Relaxed structures from a DFT study of an N vacancy near the interface of Si3N4 on the polar faces of Al0.25Ga0.75N

They can include metastable forms and reference structures, such as a clean host or a free molecule. Learned potentials proposed many of the starting structures, and made any amorphous part.

A periodic cell (Al20Ga55H21N145Si50, charge -1), relaxed in HSE06:
291
Lattice="11.4786 0 0 -0.4415 11.4701 0 -0.3003 -0.2072 23.7841" pbc="T T T"
H 7.271 10.343 0.017
N 10.211 1.23 0.475
N 0.053 6.644 0.532
N 9.183 4.438 0.664
N 7.008 2 0.799
N 3.85 2.74 0.824
N 0.764 3.54 0.833
N 6.106 5.049 0.753
N 2.136 8.919 0.843
N 10.576 9.7 0.822
N 4.332 11.103 0.779
N 8.317 7.394 0.906
N 5.254 8.061 0.909
N 1.65 0.435 0.955
N 3.111 5.824 0.959
N 7.481 10.44 0.999
Ga 8.76 2.523 1.235
Ga 10.152 7.875 1.323
Al 9.261 10.988 1.306
Ga 6.558 0.297 1.433
Ga 3.378 0.917 1.425
Al 0.417 1.697 1.354
Ga 5.702 3.213 1.387
Ga 10.961 4.89 1.387
Ga 7.846 5.596 1.435
Al 4.775 6.285 1.446
Ga 1.798 7.068 1.369
Al 0.849 10.207 1.418
Ga 2.59 4.111 1.451
Ga 7 8.651 1.536
Ga 3.913 9.351 1.489
N 8.798 2.528 3.247
N 9.232 10.947 3.227
N 0.363 1.766 3.269
N 5.668 3.333 3.349
N 10.968 4.856 3.302
N 10.106 7.851 3.286
N 0.866 10.086 3.325
N 6.535 0.217 3.375
N 3.5 0.967 3.375
N 2.58 4.065 3.399
N 7.831 5.559 3.359
N 4.832 6.339 3.368
N 1.737 7.122 3.366
N 6.953 8.624 3.444
N 3.902 9.332 3.415
Ga 1.692 0.456 3.912
Ga 10.101 1.251 3.936
Ga 7.004 2.026 3.927
Ga 9.207 4.297 3.947
Al 3.045 5.838 3.915
Ga 10.549 9.657 3.926
Ga 3.909 2.765 3.984
Ga 0.807 3.53 3.96
Al 6.093 5.065 3.97
Ga -0.031 6.617 3.989
Ga 8.335 7.352 3.975
Al 5.22 8.089 4.01
Al 2.142 8.863 3.994
Ga 7.46 10.444 3.969
Ga 4.349 11.154 4.032
N 2.996 5.844 5.842
N 1.691 0.461 5.885
N 10.093 1.226 5.886
N 6.985 1.959 5.897
N 3.893 2.751 5.923
N 0.771 3.544 5.913
N 9.249 4.299 5.896
N 6.104 5.043 5.853
N -0.035 6.56 5.938
N 8.332 7.361 5.91
N 5.189 8.131 5.888
N 2.16 8.853 5.893
N 10.53 9.652 5.875
N 7.42 10.456 5.918
N 4.366 11.13 5.98
Al 6.545 0.212 6.533
Ga 8.759 2.495 6.515
Ga 5.666 3.257 6.534
Ga 2.566 4.05 6.519
Al 10.979 4.8 6.521
Ga 7.87 5.556 6.497
Ga 4.771 6.32 6.512
Al 1.718 7.094 6.49
Ga 10.108 7.876 6.537
Ga 6.972 8.646 6.508
Al 3.889 9.365 6.522
Ga 0.824 10.145 6.548
Ga 9.207 10.916 6.548
Ga 3.449 0.964 6.562
Ga 0.379 1.736 6.556
N 6.527 0.208 8.432
N 10.981 4.779 8.413
N 7.816 5.54 8.428
N 1.716 7.089 8.379
N 6.933 8.619 8.448
N 3.908 9.322 8.409
N 3.411 0.991 8.519
N 0.404 1.689 8.519
N 8.748 2.486 8.451
N 5.622 3.273 8.488
N 2.602 3.997 8.475
N 4.817 6.306 8.467
N 10.093 7.906 8.475
N 0.828 10.179 8.514
N 9.198 10.905 8.492
Ga 9.187 4.292 9.029
Ga -0.052 6.593 9.023
Ga 8.3 7.348 9.015
Al 5.207 8.081 9.027
Ga 10.076 1.218 9.129
Ga 6.972 1.986 9.101
Al 3.887 2.745 9.105
Ga 0.833 3.501 9.129
Al 6.095 5.021 9.053
Ga 3.011 5.803 9.087
Ga 2.138 8.854 9.115
Ga 7.417 10.403 9.104
Ga 4.301 11.126 9.069
Al 1.702 0.439 9.164
Ga 10.54 9.693 9.215
N 9.177 4.283 10.945
N 6.108 4.981 10.944
N -0.037 6.62 10.942
N 8.319 7.357 10.919
N 5.181 8.068 10.91
N 3.887 2.744 11
N 2.95 5.821 11.029
N 4.245 11.033 11.001
N 1.659 0.422 11.073
N 10.057 1.271 11.059
N 7.022 1.964 11.067
N 0.807 3.473 11.117
N 2.151 8.798 11.083
N 7.406 10.395 11.053
N 10.524 9.743 11.223
Ga 10.949 4.837 11.517
Ga 6.445 0.152 11.622
Al 0.338 1.681 11.647
Al 8.777 2.546 11.598
Ga 5.651 3.205 11.637
Ga 7.847 5.59 11.578
Ga 4.765 6.255 11.559
Ga 10.075 7.887 11.595
Ga 6.957 8.581 11.554
Al 3.903 9.254 11.603
Ga 3.44 0.941 11.708
Al 1.653 7.052 11.663
Ga 2.587 4.035 11.781
Ga 0.899 10.099 11.89
Ga 9.086 11.027 11.877
H 0.281 1.47 13.227
H 3.558 1.076 13.281
N 6.012 0.004 13.443
N 8.952 2.911 13.396
N 10.784 5.153 13.434
N 6.936 8.233 13.426
N 8.06 5.72 13.486
N 4.975 6.087 13.457
N 1.382 7.11 13.523
N 9.962 7.77 13.481
N 4.01 8.677 13.553
N 8.933 0.018 13.729
N 5.549 3.118 13.738
N 2.93 4.248 13.657
H -0.037 4.484 13.863
Si 9.142 4.523 13.937
H 4.22 9.608 13.947
N 1.467 9.771 13.876
H 6.519 3.369 13.956
Si 8.353 7.368 13.984
Si 5.447 7.602 14.042
Si -0.23 6.79 14.074
Si 4.527 4.629 14.209
H 0.454 2.571 14.337
Si 2.337 8.313 14.318
Si 6.948 11.181 14.444
Si 5.619 1.331 14.494
Si 8.858 1.623 14.526
N 0.545 3.341 15.01
H 9.764 10.419 14.981
Si 2.151 3.88 15.124
N 7.254 1.369 15.162
Si 0.789 10.451 15.231
N 1.462 0.64 15.526
N 9.212 4.301 15.605
N 10.552 10.562 15.605
N 3.317 2.696 15.711
N 8.407 7.824 15.666
N 4.638 0.468 15.802
N 10.093 1.782 15.788
N -0.396 6.745 15.802
N 5.644 7.662 15.755
N 6.552 10.172 15.767
N 4.674 4.801 15.938
Si 10.61 3.409 16.028
N 2.774 8.052 16.007
Si 2.979 1.136 16.179
H 9.12 5.128 16.178
N 1.936 5.242 16.243
Si -0.172 0.693 16.267
Si 7.009 8.59 16.27
Si 9.853 7.72 16.624
Si 4.326 7.956 16.741
Si 4.5 3.313 16.827
N 1.055 9.792 16.839
Si 5.258 10.86 16.782
H 6.398 2.048 16.899
Si 3.427 5.387 17.047
Si 0.474 5.769 16.97
N 11.063 4.235 17.45
N 4.176 9.593 17.395
Si 2.427 9.138 17.5
Si -0.579 9.807 17.471
N 5.68 2.353 17.565
H 6.839 6.125 17.69
N 2.56 1.345 17.83
N -0.225 0.216 17.915
N 9.441 6.589 17.899
N 4.027 6.712 17.938
N 6.874 0.118 18.038
N 7.094 8.794 17.992
N 3.486 3.999 18.052
H 1.94 0.641 18.206
N 0.623 6.866 18.373
H 8.81 2.2 18.462
Si 7.991 6.089 18.607
Si 7.416 10.37 18.749
Si 2.663 2.74 18.808
Si 10.088 3.953 18.896
Si 5.95 1.297 18.995
N 9.669 2.267 19.001
N 8.387 4.512 19.158
Si 10.599 6.634 19.172
Si 10.347 0.721 19.302
N 2.077 8.895 19.29
N 8.992 10.694 19.458
Si 6.523 8.148 19.559
Si 4.273 6.31 19.651
Si 10.381 9.484 19.698
N 5.015 -0.023 19.827
N 1.288 3.054 19.829
Si 1.599 7.293 19.812
N 10.969 5.08 19.883
N 3.806 2.344 20.006
N 5.434 4.953 20.01
N 2.558 5.874 20.099
N 7.565 6.92 20.086
N 4.913 7.947 20.11
N 9.982 7.892 20.148
N 6.419 2.544 20.184
Si 7.125 4.126 20.25
N 6.655 9.768 20.177
N 2.168 0.341 20.384
Si 1.131 4.691 20.455
Si 4.917 3.408 20.593
Si 1.764 10.095 20.577
Si 3.8 0.778 20.654
Si 4.832 9.78 20.668
Si 1.144 1.622 20.913
N 11 0.982 21.013
N 0.072 9.893 20.974
Si 8.763 7.45 21.287
N 0.745 7.351 21.435
H 0.279 8.265 21.475
H -0.231 10.727 21.467
N 3.214 9.914 21.578
Si 7.317 10.13 21.757
N 8.394 0.321 22.027
N 7.367 4.369 22.004
N 0.779 4.835 22.17
N 9.572 6.07 22.192
N 8.256 8.788 22.178
N 4.105 0.975 22.335
N 4.537 3.676 22.257
N 5.594 10.194 22.269
H 7.59 0.844 22.387
Si 9.827 1.296 22.372
N 1.689 2.319 22.4
N 10.119 3.071 22.384
H 5.483 6.174 22.391
Si -0.147 6.25 22.486
Si 8.972 4.449 22.669
Si 5.787 4.781 22.777
Si 4.114 10.871 22.817
Si 3.446 2.445 22.883
Si 0.383 3.366 22.892
H 1.904 8.7 23.607
H 10.235 9.471 23.583
H 7.969 7.348 23.68
H 4.982 7.902 23.674

A periodic cell (Al20Ga55H21N145Si50, charge -2, net moment 1 μB), relaxed in HSE06:
291
Lattice="11.4786 0 0 -0.4415 11.4701 0 -0.3003 -0.2072 23.7841" pbc="T T T"
H 7.279 10.346 0.004
N 10.216 1.243 0.47
N 0.059 6.669 0.504
N 9.181 4.469 0.652
N 7.004 2.014 0.787
N 3.851 2.751 0.828
N 0.765 3.559 0.826
N 6.103 5.063 0.766
N 2.135 8.931 0.837
N 10.575 9.716 0.816
N 4.334 11.104 0.766
N 1.653 0.446 0.946
N 8.313 7.412 0.893
N 5.251 8.069 0.909
N 3.112 5.834 0.951
N 7.482 10.452 0.988
Ga 8.755 2.54 1.239
Al 0.421 1.711 1.347
Ga 10.154 7.885 1.318
Al 9.262 11.002 1.308
Ga 6.561 0.31 1.428
Ga 3.381 0.923 1.424
Ga 5.703 3.221 1.396
Ga 10.959 4.911 1.385
Ga 7.849 5.615 1.442
Ga 1.795 7.077 1.365
Al 0.847 10.218 1.414
Ga 2.588 4.123 1.455
Al 4.772 6.296 1.456
Ga 6.998 8.663 1.534
Ga 3.911 9.359 1.488
N 8.792 2.537 3.247
N 9.23 10.953 3.224
N 0.365 1.77 3.263
N 10.967 4.86 3.303
N 10.104 7.856 3.282
N 0.866 10.089 3.32
N 6.532 0.221 3.37
N 3.501 0.969 3.373
N 5.666 3.337 3.353
N 2.579 4.07 3.4
N 7.826 5.568 3.363
N 4.827 6.343 3.374
N 1.737 7.126 3.364
N 6.948 8.63 3.442
N 3.9 9.336 3.414
Ga 1.691 0.459 3.909
Ga 10.099 1.258 3.93
Ga 7.004 2.029 3.933
Al 3.041 5.842 3.92
Ga 10.546 9.66 3.924
Ga 3.907 2.767 3.983
Ga 0.802 3.533 3.961
Ga 9.205 4.302 3.951
Al 6.092 5.068 3.973
Ga -0.034 6.619 3.986
Ga 8.334 7.36 3.978
Al 5.217 8.093 4.011
Al 2.14 8.865 3.991
Ga 7.46 10.449 3.97
Ga 4.349 11.156 4.031
N 2.994 5.841 5.846
N 1.692 0.455 5.884
N 10.094 1.22 5.884
N 6.981 1.952 5.904
N 3.892 2.746 5.925
N 0.772 3.538 5.918
N 9.247 4.296 5.904
N 6.101 5.039 5.857
N -0.035 6.555 5.94
N 8.327 7.358 5.916
N 5.187 8.129 5.89
N 2.16 8.848 5.893
N 10.531 9.646 5.877
N 7.417 10.452 5.922
N 4.365 11.125 5.982
Al 6.543 0.206 6.536
Ga 8.759 2.487 6.51
Ga 5.664 3.252 6.533
Ga 2.564 4.044 6.518
Al 10.978 4.795 6.519
Ga 7.869 5.552 6.497
Ga 4.769 6.316 6.51
Al 1.716 7.09 6.489
Ga 10.107 7.87 6.534
Ga 6.97 8.643 6.51
Al 3.886 9.361 6.52
Ga 0.822 10.141 6.546
Ga 9.207 10.911 6.544
Ga 3.447 0.959 6.561
Ga 0.377 1.728 6.552
N 6.524 0.195 8.438
N 10.981 4.766 8.416
N 7.811 5.527 8.433
N 1.715 7.08 8.381
N 3.904 9.311 8.411
N 3.409 0.981 8.522
N 0.403 1.673 8.52
N 8.748 2.468 8.451
N 5.618 3.262 8.492
N 2.603 3.985 8.478
N 4.814 6.296 8.47
N 10.091 7.892 8.478
N 6.929 8.608 8.455
N 0.826 10.168 8.518
N 9.197 10.89 8.493
Ga 9.184 4.273 9.018
Al 6.09 5.009 9.048
Ga -0.054 6.58 9.018
Ga 8.298 7.334 9.011
Al 5.203 8.071 9.024
Ga 10.077 1.2 9.126
Ga 6.972 1.975 9.097
Al 3.885 2.733 9.104
Ga 0.834 3.482 9.12
Ga 3.008 5.792 9.082
Ga 2.133 8.844 9.114
Ga 7.418 10.392 9.104
Ga 4.299 11.116 9.066
Al 1.7 0.427 9.161
Ga 10.537 9.677 9.212
N 9.174 4.25 10.938
N 6.101 4.964 10.941
N -0.038 6.596 10.941
N 8.318 7.331 10.92
N 5.174 8.055 10.909
N 3.886 2.727 11.003
N 2.945 5.805 11.026
N 4.243 11.018 11.001
N 1.66 0.402 11.071
N 10.062 1.24 11.061
N 7.023 1.946 11.067
N 0.811 3.446 11.111
N 2.145 8.786 11.09
N 7.409 10.377 11.059
N 10.521 9.718 11.23
Ga 10.949 4.803 11.491
Ga 4.76 6.239 11.547
Ga 6.955 8.561 11.539
Ga 6.446 0.135 11.611
Al 0.34 1.657 11.647
Al 8.784 2.512 11.594
Ga 5.653 3.188 11.631
Ga 7.847 5.556 11.561
Ga 10.074 7.862 11.589
Al 3.897 9.242 11.596
Ga 3.438 0.924 11.706
Al 1.652 7.036 11.655
Ga 2.583 4.017 11.774
Ga 0.886 10.088 11.888
Ga 9.093 10.999 11.886
H 0.305 1.438 13.229
H 3.548 1.047 13.281
N 6.033 -0.004 13.435
N 8.992 2.848 13.393
N 10.788 5.09 13.405
N 4.958 6.075 13.448
N 6.928 8.191 13.408
N 8.054 5.655 13.474
N 1.375 7.098 13.517
N 9.954 7.706 13.479
N 3.989 8.677 13.551
N 5.553 3.107 13.741
N 2.919 4.232 13.655
N 8.976 -0.037 13.762
H -0.039 4.419 13.843
Si 9.149 4.464 13.924
H 4.208 9.605 13.948
N 1.402 9.768 13.911
H 6.52 3.374 13.955
Si -0.23 6.715 14.037
Si 8.334 7.306 13.951
Si 5.431 7.588 14.027
Si 4.516 4.616 14.201
Si 2.31 8.311 14.32
H 0.459 2.517 14.378
Si 6.968 11.165 14.434
Si 5.65 1.324 14.491
Si 8.903 1.576 14.55
N 0.54 3.31 15.025
Si 2.147 3.851 15.124
N 7.28 1.347 15.155
H 9.708 10.478 15.248
Si 0.77 10.474 15.279
N 1.452 0.635 15.606
N 9.2 4.224 15.59
N 8.377 7.744 15.639
N 3.326 2.684 15.702
N 5.645 7.649 15.739
N 4.658 0.465 15.788
N 10.121 1.711 15.825
N -0.416 6.573 15.75
N 6.566 10.153 15.751
N 4.672 4.804 15.926
N 10.513 10.535 15.876
Si 10.6 3.347 16.047
N 2.777 8.022 15.997
Si 3.007 1.129 16.201
H 9.045 5.017 16.193
N 1.939 5.206 16.253
Si 7.013 8.571 16.253
Si -0.126 0.719 16.501
Si 9.825 7.509 16.526
Si 4.332 7.943 16.72
Si 4.507 3.317 16.814
N 1.07 9.737 16.826
Si 5.274 10.861 16.764
H 6.433 2.075 16.9
Si 3.433 5.382 17.045
Si 0.468 5.69 16.97
Si -0.559 9.4 17.275
N 4.187 9.588 17.361
N 5.697 2.376 17.547
N 11.04 4.183 17.469
Si 2.462 9.122 17.49
H 6.81 6.144 17.7
N 2.664 1.311 17.864
N 9.419 6.525 17.878
N 4.036 6.715 17.927
N 6.849 0.13 18.008
N 7.127 8.814 17.969
N 0.034 0.688 18.143
H 1.838 0.763 18.143
N 3.508 4.001 18.05
N 0.602 6.881 18.318
Si 7.962 6.104 18.618
Si 7.431 10.416 18.702
Si 2.693 2.733 18.808
Si 10.046 3.964 18.91
Si 5.941 1.326 18.978
N 9.569 2.329 19.149
Si 10.588 6.643 19.145
N 8.366 4.557 19.199
N 2.094 8.896 19.249
Si 10.384 0.84 19.348
N 9.032 10.778 19.317
H 8.617 2.327 19.491
Si 6.539 8.195 19.54
Si 10.345 9.547 19.528
Si 4.274 6.344 19.644
N 5.032 0 19.823
N 1.326 3.077 19.834
Si 1.585 7.311 19.779
N 10.973 5.107 19.861
N 3.846 2.355 20
N 5.425 4.985 20.019
N 9.957 7.952 20.045
N 2.552 5.907 20.075
N 7.56 6.959 20.081
N 4.926 7.988 20.078
N 6.691 9.814 20.147
N 6.441 2.579 20.178
Si 7.101 4.188 20.274
N 2.193 0.371 20.415
Si 1.133 4.706 20.442
Si 1.772 10.127 20.516
Si 4.925 3.431 20.605
Si 4.842 9.811 20.647
Si 3.82 0.796 20.664
N 0.056 9.942 20.763
Si 1.155 1.643 20.918
N 11.02 0.987 21.077
Si 8.783 7.506 21.25
H -0.271 10.776 21.258
N 0.713 7.394 21.38
H 0.225 8.298 21.381
N 3.218 9.932 21.543
Si 7.328 10.173 21.742
N 8.403 0.365 21.996
N 7.358 4.413 22.016
N 8.29 8.845 22.144
N 0.781 4.87 22.152
N 9.576 6.117 22.156
N 5.602 10.211 22.244
H 7.591 0.897 22.322
N 4.13 0.996 22.341
N 4.542 3.695 22.263
Si 9.847 1.319 22.404
N 1.707 2.357 22.398
N 10.123 3.108 22.382
H 5.462 6.192 22.404
Si -0.148 6.287 22.466
Si 8.975 4.488 22.664
Si 5.78 4.805 22.799
Si 4.116 10.88 22.807
Si 3.452 2.46 22.891
Si 0.391 3.398 22.886
H 1.903 8.712 23.602
H 10.224 9.49 23.577
H 7.965 7.347 23.665
H 4.976 7.902 23.674
